Computed values

Within DFT (r2SCAN), a Ga atom (bonded to 4 O; 3.24 Å from the defect) at an O vacancy (charge +2; the missing O was bonded to 1 In and 2 Zn; nearest metals In at 2.3 Å, Zn at 2.5 Å, Zn at 2.8 Å, Ga at 3.2 Å and Ga at 3.4 Å) in amorphous InGaZnO4 of low density (4.75 g/cm³) (remark: not checked against measurements; a learned potential made the glass; without the cell's charged background, about 0.2 eV higher per unit of positive charge; with the core hole its sign may differ) is found to have an initial-state Ga 1s binding-energy shift (relative to its element's mean in the defect-free film) of 0.03 eV and an initial-state Ga 1s binding-energy shift (relative to the same atom without the defect) of 0.29 eV.